Simulation summary

Al2Zn2Ca (space group I4/mmm) by LDA => density of states within about 0.4 eV of the Fermi level 0.333 states/eV per atom, shear modulus (Hill average) 44.79 GPa, Young's modulus (Hill average) 111.9 GPa, Poisson's ratio (Hill average) 0.249, longitudinal speed of sound in a polycrystal 5.685 km/s, transverse speed of sound in a polycrystal 3.288 km/s
BiGd2O2 (space group I4/mmm) by MGGAC => density of states within about 0.4 eV of the Fermi level 0.126 states/eV per atom, spin polarisation near the Fermi level -2.93 %, largest spin moment on one atom 6.797 μB
CoLaAs2 (space group P4/nmm), V(Co)^0, 32 atoms/cell by r2SCAN+rVV10 (remark: doubtful) => density of states within about 0.4 eV of the Fermi level 0.547 states/eV per atom, spin polarisation near the Fermi level 0.68 %, net spin moment of the cell 4.6 μB, largest spin moment on one atom 1.167 μB
NbNaCs2OF5 (space group I4mm) by HSE06 => density of states within about 0.4 eV of the Fermi level 0.279 states/eV per atom
BaSrZnAl (space group R3m), neutral O interstitial, 28-atom cell by r2SCAN => density of states within about 0.4 eV of the Fermi level 0.838 states/eV per atom
Zr2CuSb3 (space group P-4m2) by LDA => density of states within about 0.4 eV of the Fermi level 0.555 states/eV per atom
Ni5Pd3Ge4 (space group Pm), C(i)^0, 24 atoms/cell by HSE06 => density of states within about 0.4 eV of the Fermi level 0.323 states/eV per atom
Zn2Ni9Fe (space group P4/mmm), V(Ni)^0 (site 1 of 4), 48 atoms/cell by r2SCAN => density of states within about 0.4 eV of the Fermi level 0.748 states/eV per atom, spin polarisation near the Fermi level -52.57 %, net spin moment of the cell 30.47 μB, largest spin moment on one atom 3.178 μB
Ni4Ti3 (space group R-3), Li(Ti), substitution level 1/12 by HSE06 => density of states within about 0.4 eV of the Fermi level 0.532 states/eV per atom
NiRh3La2As4 (space group P-4m2), Ge(As) (site 3 of 3), doped with 12.5% germanium by HSE06 (remark: doubtful: differences from other cells or methods may come from unequal k-meshes, smearings or other settings) => density of states within about 0.4 eV of the Fermi level 0.411 states/eV per atom
Nb3GaC2 (space group P63/mmc), Pb substituting for Ga, 1 in 8 by BEEF-vdW => density of states within about 0.4 eV of the Fermi level 0.340 states/eV per atom
PdRuAs (space group F-43m), As(i)^0, 48 atoms/cell by HSE03 => density of states within about 0.4 eV of the Fermi level 0.312 states/eV per atom
Co6BSn2 (space group Fm-3m) by LDA => density of states within about 0.4 eV of the Fermi level 1.143 states/eV per atom, largest spin moment on one atom 0.000 μB
Ga4YMg2 (space group C2/c) by HSE06 => density of states within about 0.4 eV of the Fermi level 0.349 states/eV per atom
MoN (space group P63/mmc) by OFR2 => density of states within about 0.4 eV of the Fermi level 0.414 states/eV per atom
AuAgCoY8 (space group Cm) by MS-B86bl => density of states within about 0.4 eV of the Fermi level 0.898 states/eV per atom
ReMo3S4Se4 (space group Imm2), Sc(Mo) (next to 4 S and 2 Se), substitution level 1/6 by LDA (remark: doubtful: the average over energy may be far from the value at the Fermi level itself, and can even change the other way) => density of states within about 0.4 eV of the Fermi level 0.220 states/eV per atom
V4GeSiN2 (space group P-6m2) by r2SCAN => density of states within about 0.4 eV of the Fermi level 0.741 states/eV per atom
SnGaZr4N2 (space group P-6m2), Ga(Zr)^0 (site 1 of 2), 32 atoms/cell by PBEsol => density of states within about 0.4 eV of the Fermi level 0.413 states/eV per atom
ordered Ge2.5Si1.5C3 (space group Cm) by HISS => density of states within about 0.4 eV of the Fermi level 0.033 states/eV per atom
Ca2Rh6B (space group Fm-3m), neutral Rh vacancy, 36-atom cell by HSE06 => density of states within about 0.4 eV of the Fermi level 0.541 states/eV per atom
BiAg6Mg (space group P-6m2), In(Mg), substitution level 1/6 by r2SCAN => density of states within about 0.4 eV of the Fermi level 0.310 states/eV per atom
Al8Mn4Lu (space group C2/m), Ni(Al) (14-fold site), substitution level 1/16 by r2SCAN => density of states within about 0.4 eV of the Fermi level 0.670 states/eV per atom
NpFe2Si2 (space group I4/mmm) by mBEEF (remark: doubtful) => density of states within about 0.4 eV of the Fermi level 1.062 states/eV per atom, spin polarisation near the Fermi level 56.58 %, largest spin moment on one atom 3.330 μB
1T-titanium(IV) selenide (space group P-3m1), C(Se), substitution level 1/18 by vdW-DF-cx => density of states within about 0.4 eV of the Fermi level 0.274 states/eV per atom
Al4Pt2WTi (space group Pmm2), V(Al)^0 (site 2 of 4), 32 atoms/cell by HSE06 => density of states within about 0.4 eV of the Fermi level 0.415 states/eV per atom
Cu5Co5Ru2 (space group P3m1), Ni(Cu) (site 3 of 5), doped with 20% nickel by r2SCAN => density of states within about 0.4 eV of the Fermi level 0.779 states/eV per atom, spin polarisation near the Fermi level -26.11 %, net spin moment of the cell 9.634 μB, largest spin moment on one atom 1.920 μB
Cu2VZrGe4 (space group P4mm) by HSE12s => density of states within about 0.4 eV of the Fermi level 0.214 states/eV per atom
Cu6Pt (space group R-3), V(Pt)^0, 28 atoms/cell by HSE06 => density of states within about 0.4 eV of the Fermi level 0.249 states/eV per atom
AlB2-type magnesium diboride, Na(Mg), substitution level 1/8 by r2SCAN+SOC => density of states within about 0.4 eV of the Fermi level 0.217 states/eV per atom
Sn4Ni3IrSr2 (space group P-4m2), Co(Ni) (4-fold site), substitution level 1/12 by HSE06 => density of states within about 0.4 eV of the Fermi level 0.401 states/eV per atom
PbPdLa (space group P31m), Mg(Pb), substitution level 1/9 by HSE06 => density of states within about 0.4 eV of the Fermi level 0.380 states/eV per atom